With r2SCAN, we obtain for MnNiIrAl (F4̄3m, No. 216) a site moments (Mn) of 3.71 μB, a site moments (Ni) of 0.88 μB and a site moments (Ir) of 0.43 μB.
With r2SCAN+rVV10, we obtain for USnTe₄ (Cmc2₁, No. 36) a site moments (U) of 2.14 μB.
With r2SCAN+U, we obtain for Cs₉Fe₂O₈ (C2/c, No. 15) a site moments (Fe) of 3.50 μB.
With r2SCAN, we obtain for Ra2YbAmO6 (Fm-3m) a site moments (Yb) of 0.92 μB.
Calculations on Sr₃RhN₃ (P6₃/m, No. 176) with r2SCAN yield a site moments (Rh) of 0.19 μB and a site moments (N) of 0.09 μB.
Calculations on TlPu(SO4)2 (C2/m) with r2SCAN yield a site moments (Pu) of 4.49 μB.
With r2SCAN, we obtain for Sr₂EuPtO₆ (P2₁/c, No. 14) a site moments (Eu) of 5.89 μB and a site moments (Pt) of -0.32 μB.
Calculations on Li₃Mn₂Br₈ (C2/m, No. 12) with r2SCAN+U+rVV10 yield a site moments (Mn) of 4.26 μB.
Calculations on Tl₃YNp₂Te₆ (C2/m, No. 12) with r2SCAN+rVV10 yield a site moments (Np) of 3.84 μB.
Calculations on TiSnS₂ (P6₃/mmc, No. 194) with r2SCAN yield a site moments (Ti) of 0.54 μB.
With r2SCAN+rVV10, we obtain for Ba₂AlPuS₅ (Cmc2₁, No. 36) a site moments (Pu) of 4.65 μB.
Calculations on Eu₂Sn₂O₇ pyrochlore with r2SCAN yield a site moments (Eu) of 5.97 μB.